HSE06 + SOC gives electrons in 2H-CuScO2 [P63/mmc] a S at carrier concentration 1e+18 cm⁻³ and T = 600 K of -685 μV K⁻¹, a S at carrier concentration 1e+19 cm⁻³ and T = 600 K of -488 μV K⁻¹, a S at carrier concentration 1e+20 cm⁻³ and T = 600 K of -295 μV K⁻¹ and a S at carrier concentration 1e+21 cm⁻³ and T = 600 K of -135 μV K⁻¹.
r2SCAN meta-GGA gives Mo2SeS3 [P3m1] a large-polaron binding energy for holes of 1 meV and an electron Fröhlich polaron binding energy of 1 meV.
r2SCAN meta-GGA gives DyCo2Ge2 [I4/mmm, no. 139] an average second-order on-site IFC of Dy atoms of 95 N/m, an average second-order on-site IFC of Co atoms of 171 N/m and an average second-order on-site IFC of Ge atoms of 192 N/m.
r²SCAN+rVV10 predicts that LaHBr2 [P63/mmc, no. 194] has a specific heat at constant volume at 298 K of 0.262 J g⁻¹ K⁻¹.
r2SCAN meta-GGA predicts that Sr6Mg23 [Fm-3m, no. 225] has a pressure coefficient of the highest-frequency mode of 13.0 cm-1/GPa, a γ_i of the highest-frequency mode of 1.42, a lowest Grüneisen parameter among modes from 50 cm-1 upward of 0.8 and a B of 30 GPa.
HSE06 hybrid DFT predicts that Ba3Cu2Al2F16 [P21, no. 4] has a high-frequency relative permittivity of 2.26, a refractive index of 1.50, a Δn of 0.015, a normal-incidence reflectance below the band gap of 0.040 and an electronic part of the polarisability (α_el) of 21.8 Å³ per formula unit.
r2SCAN meta-GGA gives CaTi2O5 [Pbam] (at 300 K) a cubic-to-harmonic force ratio in percent at classical thermal displacements of 15, a percentage share of four-phonon interactions in the scattering of heat-conducting phonons of 9 and an off-diagonal contribution to lattice thermal conductivity in percent of 25.
r²SCAN + SOC predicts that holes in TlErS2 [R-3m] has a S at carrier concentration 1e+18 cm⁻³ and T = 900 K of 527 μV K⁻¹, a S at carrier concentration 1e+19 cm⁻³ and T = 900 K of 331 μV K⁻¹ and a S at carrier concentration 1e+20 cm⁻³ and T = 900 K of 154 μV K⁻¹.
r²SCAN+rVV10 gives C4H2O3 [P212121, no. 19] a C phonon band center of 879 cm^-1, a H phonon band center of 1628 cm^-1 and an O phonon band center of 509 cm^-1.
r²SCAN and r²SCAN+rVV10 gives Zr(H2PO4)(PO4)·2H2O [P21, no. 4] a refractive index with the optical electric field at polar angle 1° from the z-axis and azimuthal angle 0° from the x-axis of 1.556, a n_b of 1.572 and a refractive index with the optical electric field at polar angle 89° from the z-axis and azimuthal angle 180° from the x-axis of 1.617.
r2SCAN meta-GGA predicts that Sr2Ta2O7 [Cmc21, no. 36] (remark: has imaginary modes) has a phonon ω_min (imaginary modes negative) of -68 cm^-1, a phonon cutoff frequency of 915 cm^-1 and a frequency of the uppermost LO branch as q → 0 of 879 cm^-1.
r²SCAN + SOC gives hole carriers in Zn2Sn3O8 [C2/m, no. 12] a S at carrier concentration 1e+18 cm⁻³ and T = 900 K of 849 μV K⁻¹, a S at carrier concentration 1e+19 cm⁻³ and T = 900 K of 650 μV K⁻¹, a S at carrier concentration 1e+20 cm⁻³ and T = 900 K of 452 μV K⁻¹ and a S at carrier concentration 1e+21 cm⁻³ and T = 900 K of 256 μV K⁻¹.
r²SCAN+U+rVV10 predicts that CrBr3 [R-3, no. 148] (at a temperature of 300 K) has a median heat-carrier MFP of 26 nm, a median group speed of heat-conducting phonon modes of 1.8 km s⁻¹ and a κ-weighted median phonon relaxation time of 13 ps.
r²SCAN + SOC predicts that hole carriers in CdZnSeS [R3m, no. 160] (remark: The undoped crystal's own electrons and holes change the coefficient by 10 μV/K or more up to 10¹⁸ per cm³ at 900 K, and the second set's often at heavier doping and lower temperature too. Those values hang on the gap, and on giving electrons and holes the same relaxation time. r2SCAN usually makes a gap too narrow. HSE06 gives these bands a gap of 1.49 eV) has a largest ratio of power factor to scattering time at room temperature with a thermopower of at least 100 μV/K in magnitude of 4.5 ×10¹⁰ W/(m K² s) and a largest ratio of power factor to scattering time at 600 K with a thermopower of at least 100 μV/K in magnitude of 18 ×10¹⁰ W/(m K² s).
r2SCAN meta-GGA gives FeB-type ZrSi a transition temperature T_c calculated with μ* set to 0.10 of 0.00 K and a transition temperature T_c calculated with μ* set to 0.16 of 0.00 K.
r²SCAN+U gives SrCo2F6 [P-31m, no. 162] (remark: without LO-TO splitting) a highest-frequency Γ mode without LO–TO splitting of 455 cm^-1.
r2SCAN meta-GGA gives CuSi2P3 [Cc, no. 9] (at a temperature of 300 K) a median heat-carrier MFP of 510 nm, a median group speed of heat-conducting phonon modes of 4.1 km s⁻¹ and a κ-weighted median phonon relaxation time of 100 ps.
PBEsol + SOC predicts that CsCl-type YTl [Pm-3m, no. 221] has an unscreened plasma frequency of 3.7 eV, an rms Fermi velocity of 0.41 ×10⁶ m/s, a logarithmic average phonon frequency ω_log of 7.4 meV, an α²F(ω)/ω-weighted RMS phonon energy of 10 meV, a product λ⟨ω²⟩ of electron-phonon coupling strength and mean-square phonon energy of 32 meV² and a phonon energy at which the cumulative electron-phonon coupling λ(ω) reaches half its total of 7.2 meV.
r2SCAN meta-GGA predicts that KCa(CO3)F [P-6m2, no. 187] has an E_f of -2.62 eV per atom.
r²SCAN and r²SCAN+rVV10 gives SrSn2Te3 [P-3m1] a high-frequency relative permittivity of 15.1, a lattice contribution to the static dielectric constant of 106, a refractive index of 3.89, a Δn of 0.684, a normal-incidence reflectance below the band gap of 0.349 and an electronic part of the polarisability (α_el) of 40.0 Å³ per formula unit.
r²SCAN+rVV10 and r²SCAN predicts that WMoSeS3 [P-6m2, no. 187] (remark: signs depend on the cell's orientation) has a d22 of 0.5 pC/N.
r²SCAN+rVV10 gives Sr2CaP2 [Cmc21] (at 300 K) an intragranular κ_lat along the a axis (grain size 100 nm) of 1.7 W/m-K, a grain-interior phonon thermal conductivity parallel to b at 100 nm grain size of 1.1 W/m-K and a c-axis κ_ph within one 100 nm crystallite of 1.2 W/m-K.
r²SCAN+rVV10 gives Ba4TeSe3 [Pmmm] a square root of the a-axis mean-square displacement of Se at 298 K of 0.110 Å, an rms displacement of Se along the b axis at 298 K of 0.115 Å and a u_rms,∥c(Se, 298 K) of 0.111 Å.
r²SCAN+rVV10 predicts that GeTeSe [P21/m] has a mean vibrational frequency of 118 cm^-1, a T_D derived from the average phonon frequency of 227 K, a maximum phonon gap of 0 cm^-1, a vibrational energy at 0 K of 22.0 meV/atom and a specific heat at constant volume at 298 K of 0.259 J g⁻¹ K⁻¹.
r2SCAN meta-GGA predicts that BiRhTiO6 [P312, no. 149] (at a temperature of 600 K) has a phonon frequency at 50% of cumulative κ_lat (grain size 100 nm) of 70 cm^-1 and a phonon frequency at 90% of cumulative κ_lat (grain size 100 nm) of 187 cm^-1.
r2SCAN meta-GGA predicts that CaPdSi [P21/c] has an unscreened plasma frequency of 2.9 eV, an rms Fermi velocity of 0.41 ×10⁶ m/s, a D(E_F) including both spins of 0.38 per eV per atom, a total e–ph coupling constant of 0.53, a transport electron-phonon coupling constant of 0.52 and a phonon energy ħω where cumulative λ_tr(ω) reaches λ_tr/2 of 13 meV.
r2SCAN meta-GGA gives RuGa3 [P42/mnm, no. 136] (at a temperature of 300 K) a phonon frequency at 50% of cumulative κ_lat (grain size 100 nm) of 77 cm^-1 and a phonon frequency at 90% of cumulative κ_lat (grain size 100 nm) of 197 cm^-1.
r²SCAN + SOC gives electrons in Rb3PtH5 [P4/mbm] a S at carrier concentration 1e+18 cm⁻³ and T = 300 K of -628 μV K⁻¹, a S at carrier concentration 1e+19 cm⁻³ and T = 300 K of -430 μV K⁻¹, a S at carrier concentration 1e+20 cm⁻³ and T = 300 K of -237 μV K⁻¹ and a S at carrier concentration 1e+21 cm⁻³ and T = 300 K of -72 μV K⁻¹.
r2SCAN meta-GGA gives CdZn3S4 [P-43m] a largest linear electro-optic coefficient of 2.52 pm/V, a maximum electro-optic figure of merit n³r of 32.2 pm/V, a highest n³r normalized by the relative permittivity in the field direction of 3.66 pm/V and a refractive index of 2.338.
HSE06 + SOC predicts that conduction electrons in Ag2InGaS4 [I-4, no. 82] has a S at carrier concentration 1e+18 cm⁻³ and T = 600 K of -367 μV K⁻¹, a S at carrier concentration 1e+19 cm⁻³ and T = 600 K of -182 μV K⁻¹ and a S at carrier concentration 1e+20 cm⁻³ and T = 600 K of -58 μV K⁻¹.
r2SCAN meta-GGA predicts that Rb2PtF6 [P-3m1] has a specific heat at constant volume at 298 K of 0.402 J g⁻¹ K⁻¹.
r2SCAN meta-GGA gives Sr6Al7O16 [I-43d, no. 220] (remark: without LO-TO splitting) a highest-frequency Γ mode without LO–TO splitting of 893 cm^-1.